Computed values

transition state of the gas-phase ligand exchange Ta((CH3)3CN)(N(CH3)2)3 + SiH(CH3)3 → TaH((CH3)3CN)(N(CH3)2)2 + Si(CH3)3(N(CH3)2), singlet path by ωB97X-D3(BJ) → modulus of the imaginary frequency ω‡ 51 cm^-1, additional inter-reactant Ta–Si bond distance 2.99 Å, MBO of the extra Ta–Si bond between the two reactants 0.15, total Hirshfeld charge of the reactant 1 fragment 0.07 e
reaction Ti(CH3)(Cp)* → Ti(CH3)* + (Cp)* on Si/Ti-terminated Ti5Si3(0001) by harmonic transition-state theory on optB88-vdW//rev-vdW-DF2 (remark: the same calculation in rev-vdW-DF2 missed its lab check on barriers; the program warned about an electronic state; the saddle has no imaginary mode on a rigid slab) → log10(k_1/s⁻¹), forward step, T = 200 °C 4.7, log10(k_1/s⁻¹), forward step, T = 300 °C 6.2, log10(k_1/s⁻¹), forward step, T = 400 °C 7.2, log10 of the reverse rate constant in s⁻¹ at 300 °C, per site at unit coverages 8.4
the gas-phase protolysis WBr5 + PH3 → W(PH2)Br4 + HBr by transition-state theory with Eckart tunneling on ωB97M-V//ωB97X-D3(BJ) (remark: this method missed its lab check on rates; strong spin-orbit coupling is left out) → log10 P_rxn (per collision, T = 100 °C, high-pressure limit) -14.3, log10 P_rxn (per collision, T = 200 °C, high-pressure limit) -12.4, log10 P_rxn (per collision, T = 300 °C, high-pressure limit) -11.0, log10 P_rxn (per collision, T = 400 °C, high-pressure limit) -10.1
Ge/Ce co-substituted Pca2₁ Hf0.5Zr0.5O2 (Ge on 3.12% of cation sites, Ce on 3.12% of cation sites), stress-free, one quasi-random Hf15Zr15GeCeO64 cell, uniform polarization reversal with the polar and spacer layers swapping roles by r2SCAN+rVV10 → average anion displacement relative to the cations 0.528 Å, effective charge of an anion over its travel -1.94 e
Ge dangling bond (backed by two Si and one Ge) with P in place of the Ge near the interface of SiO2 on relaxed Si0.25Ge0.75(001), 1.4 Å into the Si0.25Ge0.75 from interface 1 by HSE06 hybrid DFT (remark: one site in one model; shallow levels aren't counted) → q (E_VBM ≤ E_F ≤ E_CBM, Si0.25Ge0.75) 0.00 e
zinc-blende InSb, I substitutional on Sb, in the growth that favours it most, with chemical potentials relative to the elements of -1.06 eV for I and -0.41 eV for Sb by r2SCAN+rVV10 with HSE06 band edges + a hydrogenic model with r2SCAN's band mass (remark: an unsure finite-size correction; not checked against measurements) → formation energy E_f of the defect with charge +1 for a Fermi level at the top of the valence band 0.72 eV, formation energy E_f of the defect with charge 0 for a Fermi level at the top of the valence band 1.08 eV
wurtzite GaN (P63mc), B on Ga's site next to Ca on Ga's site, net spin 1 μB at charge 0 and 0 μB at charge -1 by HSE06 hybrid DFT (remark: such values missed their lab check) → emission FWHM at 0 K for electron capture in charge state 0 0.43 eV
a-Ga-Zn-O (cation ratio Ga:Zn = 1:5), Zn atom (bonded to 4 O; to 5 O without the defect; 2.36 Å from the defect) at an O vacancy (charge 0; the missing O was bonded to 4 Zn; nearest metals Zn at 1.5 Å, Zn at 1.7 Å, Zn at 2.4 Å, Zn at 2.9 Å and Zn at 3.0 Å) by r2SCAN meta-GGA (remark: not checked against measurements; a learned potential made the glass; includes a lasting rearrangement of the glass; with the core hole its sign may differ) → initial-state contribution to the Zn 1s binding energy shift from the average over Zn atoms in the defect-free film -0.24 eV, Zn 1s binding energy shift in the initial-state approximation, relative to the same atom without the defect 0.32 eV
a-In-Ga-O (cation ratio In:Ga = 1:5), O vacancy (charge +2) by r2SCAN meta-GGA (remark: not checked against measurements; a learned potential made the glass; with the core hole its sign may differ; some sites aren't minima in HSE06; most sites include a lasting rearrangement of the glass) → 1σ of the initial-state O 1s ΔBE across 38 sites (mean over O within 4 Å of the defect, vs. the same atoms without the defect) 0.20 eV
the gas-phase dissociation BCl2(iPr-amd)⁺ → BCl(iPr-amd)⁺ + Cl, iPr-amd: N,N'-diisopropylacetamidinato by ωB97M-V//ωB97X-D3(BJ) (remark: not checked against measurements) → energy change on dissociation at 0 K 1.62 eV
NiF2(110), reaction Ni* + F* + SiH4(g) → NiH* + SiH3F(g) at a top Ni atom (originally bonded to 5 F), 1.20 nm² cell by RPBE//r2SCAN+rVV10 (remark: not checked against measurements) → ΔE_rxn for the ligand-uptake step -0.55 eV
alpha-Al2O3 (R-3c), Hf on Al's site next to interstitial O, in its lowest form at each charge by r2SCAN meta-GGA (remark: not checked against measurements) → ΔV_rel (q = +2, E_F = E_V) 20.0 Å3, relaxation volume in charge state +2 with the Fermi level at the conduction band minimum 35.9 Å3
Be and Hf co-doped wurtzite AlN (25% and 25% of cation sites, respectively), stress-free, one quasi-random Al24Be12Hf12N48 cell by r2SCAN+rVV10 → average bond distance of Hf to its bonded neighbors 2.065 Å
aqueous-phase hydrolysis of the Mo-O linkage by H3O⁺ in the MoO2(OH)-OMoO2OH cluster representing MoO3, 2 further explicit waters, etchant at 1 mol/L, hydrolysis by PBE0-D3(BJ)/SMD//B3LYP-D4 (remark: this method missed its lab check; includes the metal's uptake of water; the metal may hold too few waters; forms with a further bridge, which can be much lower, were left out) → relative Gibbs energy of the pre-reactive complex (25 °C, separated reactants as zero) 27.2 kJ/mol, transition-state Gibbs energy measured from the separated reactants, for breaking of the Mo-O bond and transfer of H, 25 °C 63.6 kJ/mol, relative free energy of the product complex (PC) at 25 °C, with the sum of the isolated reactants set to zero 50.9 kJ/mol
a-In-Ga-O (cation ratio In:Ga = 1:1), Ga atom (with a share of the trapped electrons; neighbours O at 1.90, 1.90 and 2.00 Å; nearest metal Ga at 2.55 Å; 1.46 Å from the defect) at an O vacancy (charge 0; the missing O was bonded to 1 In and 2 Ga; nearest metals Ga at 1.5 Å, Ga at 1.7 Å, In at 2.3 Å, In at 3.5 Å and In at 3.6 Å) by r2SCAN meta-GGA (remark: a learned potential made the glass) → Δn_s in the atomic sphere relative to the same atom without the defect 0.08
C (Fd-3m, no. 227), substitutional Na, charge -1, spin 1, about C2v symmetry, nucleus: C with 4 C at 1.54 to 1.56 Å, 2.56 Å from the atom with the most spin, mean of 2 alike by DD-PBE0 on HSE06 geometries → A_iso(¹³C) 6.12 MHz, dipolar ¹³C hyperfine coupling constant T (A∥ = a_iso + 2T) -0.63 MHz, ∫(ρ↑ − ρ↓) dV over the atom's Voronoi cell 0.015 electrons
α-cristobalite SiO2(101) with a single-silanol density of 4.9 nm⁻², band of the bend of CH bonded to two O (mixed with the antisymmetric O-C stretch of CH bonded to two O; the higher in wavenumber of 2 such; one mode per cell) at the reacting site after the step O-Ru(C5H5)* + HCOOH → O-Ru(O2CH)* + CpH (earlier: RuCp2 binds at O-H and loses Cp as CpH), 1.6 nm² cell by r2SCAN+rVV10 (remark: not checked against measurements; the product may have lower forms) → out-of-plane IR intensity per cell 0.1 km/mol
NaCl-type MgO supercell (16 f.u.) with 1 Ti and 2 Li substituting for Mg, lowest arrangement found, stress-free, space group I4/mmm, pseudocubic axes a ≤ b ≤ c by DFT-LDA (remark: not checked against measurements) → a-axis length 4.129 Å, lattice parameter b 4.165 Å, c-axis length 4.165 Å, volume per formula unit 17.91 Å3
S at the coincidence interface of Mo(110) with two sheets of graphene, one solute atom per 1.12 nm², matched at 16:22 surface cells, rotated by 6.2°, graphene strained by -0.1% and -2.6% by RPBE+D4 (remark: not checked against measurements; an idealized interface, with no sites tried inside the graphene; its dispersion energy is unsure; its electronic state is unsure) → min E_seg vs. substitutional solute in bulk Mo (E_seg < 0: segregation favored) -2.33 eV
baddeleyite (ZrO2), Nb-Cl pair (Nb_Zr–Cl_O), charge 0, spin 1, on the O site with 3 Zr at a mean 2.09 Å, about C1 symmetry, nucleus: Cl with 1 Nb at 2.36 Å, 2 Zr at 2.44 to 2.62 Å and 3 O at 2.65 to 2.71 Å, part of the defect, 2.36 Å from the atom with the most spin by r2SCAN on HSE06 geometries (remark: the isotropic part lacks core polarization; in a test radical the isotropic part was over 25% off the all-electron value) → a_iso(³⁵Cl) -0.70 MHz, A_aniso(³⁵Cl) (A∥ = A_iso + 2A_aniso) -0.84 MHz
Si2N2O (Cmc21), N on O's site next to N on O's site, charge -1, spin 1/2, about Cs symmetry, nucleus: N with 2 Si at 1.70 Å, part of the defect and with the most spin by HSE06 hybrid DFT (remark: this charge is never the stable one) → isotropic part of the nitrogen-14 hyperfine tensor 25.9 MHz, ¹⁴N anisotropic hyperfine constant b (A∥ = a + 2b) 38.0 MHz, quadrupolar coupling constant C_Q for nitrogen-14 5.42 MHz, EFG asymmetry (V_xx − V_yy)/V_zz 0.52, ∫(ρ↑ − ρ↓) dV over the atom's Voronoi cell 0.824 electrons, integrated s spin density inside the atomic PAW sphere 0.019 electrons
the gas-phase protolysis BCl(CH3)2 + HCl → BCl2CH3 + CH4 by ωB97X-D3(BJ) → r(B–Cl) for the bond formed in the first product 1.75 Å, Mayer bond order of the new B-Cl bond in the first product 1.30, Hirshfeld atomic charge of boron in product 1 0.18 e, interatomic distance R(H-C) of the newly created bond in the second product 1.10 Å, second-product Mayer bond order for the newly created H–C bond 1.00
non-crystalline In–Ga–Zn oxide with [In]:[Ga]:[Zn] = 2:1:1, O atom (bonded to 3 In and 1 Zn; 2.86 Å from the defect) at an O vacancy with one H 2.9 Å away (charge -1; as H on metal; the missing O was bonded to 2 In, 1 Ga and 1 Zn; the metals nearest to the vacant site are Ga at 1.6 Å, In at 1.9 Å, Zn at 2.3 Å, In at 2.3 Å and Zn at 3.0 Å) by HSE06 on r2SCAN geometries (remark: such values missed their lab check; a learned potential made the glass; it may ionize in a larger cell; metals trap two of the electrons, and in HSE06 such forms are almost never as stable as charge +1) → ¹⁷O quadrupolar coupling constant C_Q -2.99 MHz
amorphous Ga-Zn oxide (Ga:Zn = 2:1), Ga atom (bonded to 4 O at 1.82 to 1.88 Å), defect-free, quenched sample 4 by r2SCAN with semicore states (remark: such values missed their lab check; a learned potential made the glass; the sign means little, as η is near 1) → quadrupole interaction constant C_Q of the ⁷¹Ga nucleus 14.9 MHz